Simulation summary

Crystal & Case & Functional & Remark & Free-surface segregation energy from a substitutional site in bulk Al3Sc (negative if bound) (solute on the Al3Sc fracture surface) [eV] \\
\hline
Mn on the Sc site at the coincidence interface between Al$_{3}$Sc(111) and Ta-terminated TaN(0001) in the WC structure & one solute atom per 0.87 nm², matched at 1:4 surface cells, rotated by 0°, TaN strained by -1.6% and -1.6% & r2SCAN meta-GGA & not checked against measurements; an idealized interface, with no sites tried inside the TaN; the host has moments that may be an artifact; the conductor would break within itself first & -0.54 \\